Calculations on intermetallic Ti3PtAu2 in P4/mmm with DFT-HSE06 yield a formation energy per atom of -0.5 eV per atom.

With vdW-DF, we obtain for aluminum gallium phosphide (AlGa3P4) in P3m1 (remark: doubtful: it includes the strain energy of another functional's geometry) a formation energy per atom of -0.5 eV per atom.

With SOGGA, we obtain for intermetallic Ru3AgCu4 in Cm (remark: doubtful: it includes the strain energy of another functional's geometry) a formation energy per atom of 0.3 eV per atom.

Calculations on copper zinc oxide (Cu6ZnO8) in Fm-3m with DFT-r2SCAN (remark: doubtful) yield a formation energy per atom of -0.8 eV per atom.

With DFT (LDA), we obtain for CuY2PSe2 in I-4m2 a formation energy per atom of -1.0 eV per atom.

Calculations on 1T-SnSe2 in P-3m1 with r²SCAN+rVV10 yield a formation energy per atom of -0.4 eV per atom. When it is measured, the formation enthalpy is -125 kJ/mol (298 K).

With GAM, we obtain for titanium germanide (TiGe3) in Cmcm a formation energy per atom of -0.2 eV per atom.

Calculations on Li2InGa4 in C2/m with optB88-vdW (remark: doubtful: it includes the strain energy of another functional's geometry) yield a formation energy per atom of -0.1 eV per atom.

Calculations on Ga4TeSeS2 in P1 with SevenNet-0+D3(BJ) (machine-learned potential) yield a formation energy per atom of -0.6 eV per atom.

Calculations on Ta5Si2C7 in R3m with rev-vdW-DF2 yield a formation energy per atom of 0.7 eV per atom.

Calculations on SnGe in F-43m with AM05 (remark: doubtful: it includes the strain energy of another functional's geometry) yield a formation energy per atom of 0.0 eV per atom.

Calculations on zirconium niobium indium carbide (Zr3NbIn2C2) in P3m1 with DFT-PBEsol yield a formation energy per atom of -0.7 eV per atom.

Calculations on SnSiP2 in I-42d with PET-MAD-S 1.6 (machine-learned potential) yield a formation energy per atom of 0.1 eV per atom.

Calculations on intermetallic ZrFePt4 in F-43m with LAK (remark: doubtful: it includes the strain energy of another functional's geometry) yield a formation energy per atom of -0.5 eV per atom.

With DFT-PBEsol, we obtain for intermetallic Ti2PdAgGa4 in Amm2 a formation energy per atom of -0.3 eV per atom.

With DFT-HSE06, we obtain for rubidium bismuth chloride (RbBiCl6) in R-3m a formation energy per atom of -0.9 eV per atom.

Calculations on titanium aluminum tin germanide (Ti4Al2Sn5Ge) in Cm with TM (remark: doubtful: it includes the strain energy of another functional's geometry) yield a formation energy per atom of -0.4 eV per atom.

With SCAN+rVV10, we obtain for intermetallic AlWMo2Co12 in P-6m2 (remark: doubtful: it includes the strain energy of another functional's geometry) a formation energy per atom of 0.1 eV per atom.

With optB88-vdW, we obtain for intermetallic Ti3MnFe2 in P4/mmm (remark: doubtful: it includes the strain energy of another functional's geometry) a formation energy per atom of -0.4 eV per atom.

Calculations on PbZn4S3Se2 in Imm2 with r²SCAN+rVV10 yield a formation energy per atom of -0.8 eV per atom.

Calculations on Hf3ZrS5Te3 in P3m1 with rev-vdW-DF2 yield a formation energy per atom of -1.4 eV per atom.

Calculations on Ba2Cu2BiSbF2 in P4mm with DFT-r2SCAN yield a formation energy per atom of -1.8 eV per atom.

Calculations on AgAlSTe in P1 (P1 order with 58% unlike pairs) with DFT-PBEsol yield a formation energy per atom of -0.5 eV per atom.

Calculations on intermetallic LaHg2Cd in Fm-3m with DFT-PBEsol yield a formation energy per atom of -0.5 eV per atom.

With DFT-HSE06, we obtain for zirconium ruthenium nitride (ZrRu2N) in P4/nmm (remark: doubtful) a formation energy per atom of -0.8 eV per atom.

With DFT-PBEsol, we obtain for Sr4Ru2CoNiSi4 in Aem2 a formation energy per atom of -0.5 eV per atom.

With optB88-vdW, we obtain for intermetallic PdAu2In4 in R-3m (remark: doubtful: it includes the strain energy of another functional's geometry) a formation energy per atom of -0.3 eV per atom.

Calculations on Sc5SeS4 in Immm with r²SCAN-L (remark: doubtful: it includes the strain energy of another functional's geometry) yield a formation energy per atom of -2.0 eV per atom.

Calculations on HfTiN2H2 in P4mm with DFT-r2SCAN yield a formation energy per atom of -1.0 eV per atom.

With DFT-r2SCAN, we obtain for barium ruthenium oxide (Ba3RuO6) in C2/m a formation energy per atom of -2.3 eV per atom.

Calculations on cubic LaGaO3 with mBEEF yield a formation energy per atom of -2.9 eV per atom.

Calculations on RuPN in Cm with LAK (remark: doubtful: it includes the strain energy of another functional's geometry) yield a formation energy per atom of -0.2 eV per atom.